First-principles data

Formula & Space group & System & Theory & Result \\
\hline
Cs$_{2}$PdF$_{6}$ & Fm$\bar{3}$m, #225 & - & r2SCAN+rVV10 & computed minimum direct band gap 2.86 eV \\
Rb$_{2}$HgBr$_{4}$ & P2$_{1}$/m, #11 & - & r2SCAN+rVV10 & volume 36 A^3/atom \\
Y$_{4}$MnFe$_{3}$O$_{12}$ & P$\bar{1}$, #2 & - & r2SCAN meta-GGA & spin polarisation of the current along its most favourable direction 0.0 %; largest altermagnetic splitting between spin-up and spin-down bands 0.00 eV; average altermagnetic spin splitting 0.000 eV \\
Li$_{5}$CoNi$_{2}$Si$_{4}$ & P$\bar{3}$m1, #164 & - & derived from the RPA on formation and cohesion (on PBEsol's orbitals) & RPA formation energy per Li atom -0.83 eV \\
NaAlSiS4 & I-4 & - & DD-RSH-CAM & computed DD-RSH-CAM E$_{g}$(min. direct) − E$_{g}$(fundamental) 0.02 eV \\
RbNaCoO$_{3}$ & C2/c, #15 & - & r2SCAN+U & density ρ 4.24 g/cm3; energy relative to the most stable decomposition products 41 meV per atom \\
KCuMn2F6 & R32 & - & r2SCAN meta-GGA & volume 14 A^3/atom \\
ZrSe$_{2}$S & Pnma, #62 & - & r2SCAN meta-GGA & formation energy from the elements -1.3 eV per atom \\
Y$_{2}$Pt$_{2}$GeI & R$\bar{3}$m, #166 & no spin & HSE06+D3 & density ρ 9.04 g/cm3 \\
TlCu$_{2}$PtO$_{4}$ & I4/mmm, #139 & - & r2SCAN+rVV10 & spin polarisation of the current along its most favourable direction 14 %; largest altermagnetic splitting between spin-up and spin-down bands 0.87 eV; average altermagnetic spin splitting 0.129 eV; energy of the lowest non-altermagnetic order relative to the lowest altermagnetic order 0.2 meV per magnetic atom \\
RaBaBr$_{4}$ & P4/mmm, #123 & - & r2SCAN+rVV10 & density ρ 4.86 g/cm3; energy relative to the most stable decomposition products 24 meV per atom; E$_{coh}$ 4.15 eV per atom \\
KYS$_{2}$ & R$\bar{3}$m, #166 & - & r2SCAN meta-GGA & formation energy from the elements -2.2 eV per atom \\